Task: estimate the r²SCAN+rVV10 result for a film of Al(110) on RbSmO₂(101̄4), fit 3 (remark: this method failed a lab check: work of separation).
Answer: work of separation 1.09 J/m²

Task: estimate the r²SCAN+rVV10 result for F-43m NiMnSb(100) on Fm-3m RbH(100) (remark: this method failed a lab check: work of separation).
Answer: work of separation 1.71 J/m²